DFT results

The (10-10) surface of CrGe (P6/mmm) (14.3 Å film) was studied in HSE06, where its calculated energy gap equals 0.0 eV.
The (101) surface of Ge2 Ni2 Sr1 (I4/mmm) (3.8 Å film) was studied in vdW-DF2 (remark: doubtful), where its density of states within about 0.2 eV of the Fermi energy equals 0.450 states/eV per atom.
Substitutional Cd on the Al site (11-fold site) in Al8 Ni6 Zn1 (R-3) (1 in 16) was studied in LDA, where its density of states within about 0.4 eV of the Fermi energy equals 0.354 states/eV per atom.
Within r2SCAN+D3(BJ)-ATM+SOC, the (010) surface of Al2 Ga1 Hf3 Pd1 Rh2 (Amm2) (18.6 Å film) is found to have a density of states within about 0.2 eV of the Fermi energy of 0.553 states/eV per atom.
A 2D slab of palladium(II) selenite (PdSeO3) (C2/m) (1 layer) was studied in HISS, where its electron affinity (EA) equals 3.7 eV.
A neutral Sc vacancy in Y3ScIr4 (P4/mmm) (32-atom cell, from the pure elements) was studied in r²SCAN (remark: doubtful), where its formation energy equals 4.9 eV.
Within BEEF-vdW, a neutral Ni vacancy (site 1 of 4) in Ga2 Mo1 Ni9 (P4/mmm) (48-atom cell, from the pure elements) (remark: doubtful: it includes the strain energy of another functional's geometry) is found to have a formation energy of 1.6 eV.
Within SevenNet-l3i5 (machine-learned potential), Cu2 Ni1 Rh1 (C2/m) is found to have a formation energy from the elements of 0.0 eV/atom.
The (001) surface of Ag8 Cu1 (P-1) (6.1 Å film) was studied in PBEsol, where its density of states within about 0.2 eV of the Fermi energy equals 0.306 states/eV per atom.
The (001) surface of Ti2Au (I4/mmm) (16.7 Å film) was studied in vdW-DF-cx, where its work function φ equals 4.2 eV.
A neutral native K interstitial in Bi1 Br6 K1 Na2 (R3) (30-atom cell, from the pure elements) was studied in r²SCAN, where its formation energy equals -0.9 eV.
Within HSE06, GeSi13 (C2) is found to have a calculated max. energy gap near E_F of 1.107 eV and a calculated electronic gap between occupied and empty levels of 1.107 eV.
A (100) film of Ba2MgAsSb (about 10 Å thick (on the ordered crystal's own axes)) was studied in HSE12s, where its electron affinity (EA) equals 2.6 eV.
Br2 Cl4 Cs2 Te1 (I4/mmm) was studied in HSE06, where its average electron effective mass equals 0.62 m_e.
Within HSE06, the (0001) surface of Au3 Ti1 Zn3 (R-3) (12.0 Å film) is found to have a calculated energy gap of 0.0 eV.
Substitutional B on the Cu site (5-fold site) in mcbirneyite (copper(II) orthovanadate) (1 in 6) was studied in r2SCAN+D3(BJ)-ATM, where its net spin magnetisation per cell equals 4 Bohr magnetons and its highest spin magnetic moment among all atomic sites equals 0.669 Bohr magnetons.